Computed values

formula  symmetry  method  result
copper zinc oxide CuZn5O6  Cm  PBEsol+U  largest single-site spin moment (m_max) 0.553 Bohr magnetons
PdTeSe  P3m1  PBE+D3(BJ)  lattice parameter along the a axis 3.903 Å; cell length c 4.852 Å; density ρ 8.119 g/cc; average nearest-neighbor distance 2.612 Å